DFT results

At the PBEsol level, Sn replacing Nb (Sn$_{Nb}$) in Heusler AlCo$_{2}$Nb in Fm$\bar{3}$m, no. 225 (1 in 8) shows a density of states within about 0.4 eV of the Fermi level of 0.593 states/eV per atom, a spin polarisation near the Fermi level of 1.84 %, a net spin moment of the cell of 14.52 μB and a largest spin moment on one atom of 0.997 μB. According to vdW-DF-cx, Zr replacing vanadium (Zr$_{V}$) (next to 4 Al, 1 Mn and 9 V) in AlMnV$_{4}$ in P4/mmm, no. 123 (1 in 16) has a density of states within about 0.4 eV of the Fermi level of 1.063 states/eV per atom. At the HSE06 level, Lu replacing Sc (Lu$_{Sc}$) in Rh$_{4}$Sc in C2/m, no. 12 (1 in 6) shows a density of states within about 0.4 eV of the Fermi level of 0.659 states/eV per atom. At the PBEsol level, CuTi$_{5}$HfTe$_{2}$ in Amm2, no. 38 shows a density of states within about 0.4 eV of the Fermi level of 0.846 states/eV per atom and an energy of mixing from Hf6CuTe2 and Ti6CuTe2 in the P-62m structure of 23.94 meV/atom. According to PBEsol, Nb replacing Ti (Nb$_{Ti}$) in RuTi$_{2}$Sr$_{3}$O$_{9}$ in Cmmm, no. 65 (1 in 4) has a density of states within about 0.4 eV of the Fermi level of 0.210 states/eV per atom, a net spin moment of the cell of 1.005 μB and a largest spin moment on one atom of 0.319 μB. According to HSE06, a neutral Cu vacancy (V$_{Cu}$) (site 3 of 3) in Cu$_{6}$Ni$_{6}$La in C2/m, no. 12 (26-atom cell) has a density of states within about 0.4 eV of the Fermi level of 0.398 states/eV per atom. At the r2SCAN+SOC level, PtY$_{4}$Se$_{2}$S in P2/m, no. 10 shows a density of states within about 0.4 eV of the Fermi level of 0.522 states/eV per atom. According to MS1, Ti2FeCoSb2 in I-42d has a density of states within about 0.4 eV of the Fermi level of 0.319 states/eV per atom, a spin polarisation near the Fermi level of -81.15 % and a largest spin moment on one atom of 1.508 μB. At the r²SCAN level, Fe replacing Co (Fe$_{Co}$) (site 1 of 2) in Co$_{3}$Mo in I4/mmm, no. 139 (16.7% Fe) shows a density of states within about 0.4 eV of the Fermi level of 0.773 states/eV per atom, a spin polarisation near the Fermi level of -26.20 %, a net spin moment of the cell of 5.653 μB and a largest spin moment on one atom of 2.660 μB. According to N12, Al replacing Mg (Al$_{Mg}$) in In$_{3}$Pd$_{4}$Mg in I4/mmm, no. 139 (1 in 4) has a density of states within about 0.4 eV of the Fermi level of 0.338 states/eV per atom. At the r²SCAN level, O substituting for N (next to 1 Hf and 5 Zr) in Hf3Zr2N5 in I4/mmm (1 in 25) shows a density of states within about 0.4 eV of the Fermi level of 0.314 states/eV per atom. According to PBEsol, Sb substituting for Ti in L12 TiPd3 in Pm-3m (1 in 8) (remark: doubtful: the average over energy may be far from the value at the Fermi level itself, and can even change the other way) has a density of states within about 0.4 eV of the Fermi level of 0.531 states/eV per atom.